Crystal & Case & Theory & Remark & log10 of the forward rate coefficient in s⁻¹ at 200 °C & log10 of the forward rate coefficient in s⁻¹ at 300 °C & log10 of the forward rate coefficient in s⁻¹ at 400 °C & log10 of the backward rate constant in site⁻¹ s⁻¹ at 300 °C and unit coverages \\
\hline
H transfer from adsorbed acac to the Ru(10-11) surface to form adsorbed CH$_{3}$C(O)CHC(CH$_{2}$)O & acac: acetylacetonate & harmonic transition-state theory on optB88-vdW//rev-vdW-DF2 & the same calculation in rev-vdW-DF2 missed its lab check on barriers & 11.9 & 12.1 & 12.3 & 6.7 \\
loss of one H atom from adsorbed BH$_{3}$ to the Mo(110) surface, leaving BH$_{2}$* and H*, at a fluorine precoverage of 10.7 atoms per nm² & A = 1.12 nm² & harmonic transition-state theory on optB88-vdW//rev-vdW-DF2 & the same calculation in rev-vdW-DF2 missed its lab check on clean surfaces' barriers; the layer rearranges into a higher form than its reference, and a lower one may exist; the layer has a lower arrangement that the search missed & 11.7 & 11.9 & 12.1 & 9.1 \\